gaseous MoO2(Me-amd)⁻, singlet, anion of: (N,N'-dimethylacetamidinato)dioxomolybdenum; ωB97X-D3(BJ); centre-to-ligand Mo–O distance 1.736 angstrom; centre-to-ligand Mo–N distance 2.117 angstrom; nitrogen–molybdenum–nitrogen angle 63 °; minimum bond angle θ(N–Mo–O) 107 °; widest angle at molybdenum between Mo–N and Mo–O bonds 121 °; oxygen–molybdenum–oxygen angle 123 °
gaseous MoOCl(NMe2)⁻, doublet, anion of: chloro(dimethylamido)oxomolybdenum; ωB97X-D3(BJ); internuclear separation R(Mo–O) 1.681 angstrom; internuclear separation R(Mo–Cl) 2.358 angstrom; internuclear separation R(Mo–N) 2.000 angstrom; Cl-Mo-N bond angle 119 °; Cl-Mo-O bond angle 123 °; N-Mo-O bond angle 118 °
gaseous MoOS⁻, quartet, anion of: oxosulfidomolybdenum; ωB97X-D3(BJ); internuclear separation R(Mo–O) 1.709 angstrom; internuclear separation R(Mo–S) 2.196 angstrom; O-Mo-S bond angle 133 °
gas-phase protolysis Mo(CH2CHCH2)Cp(CO)2 + HCOOH → Mo(HCOO)Cp(CO)2 + CH3CHCH2; ωB97X-D3(BJ); d(Mo–O) of the new bond in the first product 2.19 angstrom; Mayer bond order of the new Mo-O bond in the first product 0.95; Hirshfeld partial charge on the Mo atom of the first product 0.44 e; H-C distance (new bond, second product) 1.10 angstrom; MBO(H–C) for the new bond in the second product 0.96
gaseous MoO2Me⁻, triplet, anion of: methyldioxomolybdenum; ωB97X-D3(BJ) (remark: a ground state's spin is unsure); centre-to-ligand Mo–O distance 1.735 angstrom; internuclear separation R(Mo–C) 2.201 angstrom; C-Mo-O bond angle 116 °; oxygen–molybdenum–oxygen angle 128 °
CuAl2 (I4/mcm, No. 140), Mo_Al + O_i defect complex, theta phase, supercell of 96 atoms when defect-free; r2SCAN; pair separation r(Mo–O) for the most stable structure identified 3.68 angstrom
gaseous MoO2FCl⁻, doublet, anion of: chlorofluorodioxomolybdenum; ωB97X-D3(BJ); centre-to-ligand Mo–O distance 1.704 angstrom; internuclear separation R(Mo–F) 1.933 angstrom; internuclear separation R(Mo–Cl) 2.367 angstrom; Cl-Mo-F bond angle 92 °; Cl-Mo-O bond angle 112 °; F-Mo-O bond angle 111 °
gaseous Mo(O)MeCl, name: chloro(methyl)oxomolybdenum; ωB97X-D3(BJ); internuclear separation R(Mo–O) 1.649 angstrom; internuclear separation R(Mo–C) 2.112 angstrom; internuclear separation R(Mo–Cl) 2.286 angstrom; C-Mo-Cl bond angle 117 °; C-Mo-O bond angle 115 °; Cl-Mo-O bond angle 128 °